r2SCAN predicts that Nb4C2N (P2/c) has a ρ of 7.82 g/cm³, an energy relative to competing phases of 45 meV atom⁻¹, an atomisation energy per atom of 7.35 eV atom⁻¹ and a Fermi-level density of states of 0.41 per eV per atom. r2SCAN+U predicts that rhombohedral Li3Ni5O8 (#166) has a ρ of 5.33 g/cm³, an energy relative to competing phases of 28 meV atom⁻¹ and a Fermi-level density of states of 0.42 per eV per atom.